DFT results

| Formula | Space group | Case | Theory | Remark | Result | observed |
|---|---|---|---|---|---|---|
| HfLi2Se3 | C2/m, #12 | neutral selenium vacancy (VSe), Se-rich | r2SCAN+rVV10 | - | defect formation energy 4.26 eV | - |
| ReV2 | P-3m1, #164 | - | DFT-r2SCAN | - | shear modulus 107 GPa; Young's modulus 283 GPa | - |
| Ag2CdSiO4 | I-4 | temperature: 300 | PET-MAD, anharmonic (SCPH), at 300 K, on a structure that the potential relaxed and DFT didn't | - | SCPH atomic volume at 300 K using a machine learning interatomic potential 13.50 Å^3/atom | - |
| Ir5Lu2B4 | Fmmm, #69 | (130) slab | DFT-r2SCAN | - | WF 4.09 eV | - |
| MgY4O6 | Cmcm, #63 | - | DFT-r2SCAN | - | net magnetization 0.00 μ_B/atom | - |
| Tb3CuGeSe7 | P63 | (10-10) surface | DFT-r2SCAN | on (10−10), next to Se and Tb | r²SCAN barrier height ΔE‡ for dissociating adsorbed H2 1.37 eV; r2SCAN H2(g) dissociative chemisorption barrier 1.158 eV; transition-state energy E_TS for dissociative adsorption of H2 (r²SCAN) 1.16 eV | - |
| pyrophanite (TiMnO3) | R-3, #148 | start: HSE06 | spin-polarised G0W0@HSE06 | - | energy of the lowest unoccupied d state relative to the CBM (G0W0 on HSE06) 0.00 eV | - |
| In3Co2Ti3 | P-62m, #189 | - | DFT-r2SCAN | - | Wulff shape elongation 1.07; flatness of the Wulff construction 1; surface area fraction of the dominant form on the equilibrium crystal shape 45.7 %; mean surface energy of the equilibrium morphology 1.53 J/m2; formation energy E_f of 5 nm NPs -0.077 eV/atom; degree of sphericity of the equilibrium crystal habit 0.94 | - |
| MoCaO3 | Pnma, #62 | (110) slab | DFT-PBEsol | perhaps lowered by a distortion | surface energy σ 1.39 J/m2 | - |
| GaPt11S24 | R-3, #148 | - | rev-vdW-DF2 | - | E_form -0.42 eV/atom | - |
| AlAgTe2 | I-42d, #122 | - | an optimally tuned hybrid (PBE-based) | - | tuned short-range Hartree–Fock exchange fraction 34.7 %; quadratic spread of the Wannier function used to tune the functional 3.07 Å² | - |
| Al3Ga2ZnTa2 | P-4m2, #115 | - | DFT-r2SCAN | - | shear modulus 105 GPa; Young's modulus 252 GPa | - |
| Mn3C2 | R-3c, #167 | (01-12) slab | DFT-r2SCAN | - | WF 4.14 eV | - |
| ZnNdGe | P63/mmc, #194 | (10-14) slab | RPBE | on (10−14), next to Nd and Zn | dissociative chemisorption energy of CO2 with fragments on neighbouring sites at the RPBE level -1.31 eV | - |
| AlGaSc2 | Fm-3m, #225 | (111) slab | DFT-PBEsol | - | surface energy σ 1.46 J/m2 | - |
| AuPd6Fe | Fm-3m, #225 | - | DFT-r2SCAN | - | cell volume per atom 15.0 Å^3/atom | - |
| CuEr4S3 | Cmmm, #65 | neutral copper vacancy (VCu), Cu-rich | DFT-r2SCAN | - | defect formation energy 0.43 eV | - |
| MnNbP | Pnma, #62 | (013) slab | DFT-r2SCAN | - | WF 4.06 eV | - |
| LiGeSbSe3 | P21/c, #14 | - | r2SCAN+rVV10, without spin-orbit coupling, over all directions | - | electron band mass 0.40 m0 | - |
| 2H-WS2 | P63/mmc | - | DFT-HSE06 | - | calculated band gap 1.53 eV | band gap = 1.4 eV (bulk, indirect) |
| Ta3BiO9 | Pnma, #62 | - | DFT-r2SCAN | - | E_form -2.77 eV/atom | - |
| 2H-TaSe2 | P63/mmc | - | r2SCAN+rVV10 | - | energy cost of exfoliation per unit area (ΔE_exf) 22.63 meV/Å^2 | - |
| GeVO5P | P-1, #2 | (201) slab | DFT-r2SCAN | - | surface energy σ 0.58 J/m2 | - |
| W2Y2O9 | P21/c, #14 | - | DFT-r2SCAN | - | cell volume per atom 12.1 Å^3/atom | - |